First-principles data

According to PET-OMat-S (machine-learned potential), Al3RuMn2 [P4/mmm] has an average volume per atom of 13.2 A^3/atom.
According to SCAN+rVV10, Ag2KCsO4 [C2] (-2% (001) biaxial strain) has a strain energy per atom of 3.286 meV atom⁻¹ and an average in-plane normal stress (+ tensile, − compressive) of -1.091 GPa.
At the r2SCAN level, LaYMo2N6 [Pm] (-1.2% uniaxial strain along [001]) shows a static dielectric constant ε_0 of 24.8.
According to PBEsol, CsNaPdH2 [I4mm] (+0.75% biaxial strain in the (001) plane) has a strain energy per atom of 0.285 meV atom⁻¹ and an average in-plane normal stress (+ tensile, − compressive) of 0.279 GPa.
According to HSE06, NaRb5C2O6F2 [Pm] has an enthalpy of formation of -1.99 eV atom⁻¹.
According to HSE06, In2AuTi [P4/mmm] has a θ_D^el of 256.1 K.
According to PET-OMat-S (machine-learned potential), GaAuSe2 [R-3m] has an enthalpy of formation of -0.28 eV atom⁻¹.
At the PBEsol level, Ga2Zn2Al2Sr [R-3m] shows a calculated E_g of 0.00 eV.
At the LDA level, CaBa2Se3 [P-3m1] shows a lowest ω_opt(Γ) (< 0 if imaginary) of 66.72 cm⁻¹.
At the r2SCAN level, BiAlBa2O6 [Fm-3m] shows a calculated direct gap E_g,dir of 0.269 eV.
At the AM05 level, AlCuPtIr [Pmmm] shows an average volume per atom of 13.2 A^3/atom.
According to r2SCAN, Pb3Ge2Se2Te3 [Imm2] has a calculated E_g of 0.64 eV.
At the HSE06 level, HfGe5N8 [I-4] (remark: doubtful: it includes the strain energy of another functional's geometry) shows an energy relative to the composition-weighted average of Hf3N4 and Ge3N4 in their I-43d forms of 82.48 meV atom⁻¹.
According to PBEsol, rocksalt-derived NbMg2N3 [C2/m] (remark: doubtful) has a static dielectric constant ε_0 of 97.2.
At the LDA (VWN) level, Cu3Pt2 [R-3m] (+2.4% (0001) biaxial strain) shows a calculated E_g of 0.00 eV.
At the PET-MAD-S 1.6+D3(BJ) (machine-learned potential) level, CuAu-ordered AlCuSe2 [P-4m2] (-0.8% strain applied along the [110] axis) shows a lowest ω_opt(Γ) (< 0 if imaginary) of 71.55 cm⁻¹.